Calculated properties

LDA predicts that HgZnSSe in R3m (remark: without LO-TO splitting) has a highest optical phonon frequency at Γ of 280 1/cm.

PET-MAD-S 1.6 (machine-learned potential) gives HfNbN2 in P-6m2 (remark: without LO-TO splitting) a highest optical phonon frequency at Γ of 667 1/cm.